{"compound": "the reaction Rh(cyclo[CCHCHCHCH])(CO)2* → Rh(CO)2* + cyclo[CCHCHCHCH]* on Rh(211)", "method": "optB88-vdW//rev-vdW-DF2", "remark": "this method puts whole depositions too far uphill", "surface reaction energy ΔE, each adsorbate in its own cell [eV]": -0.09}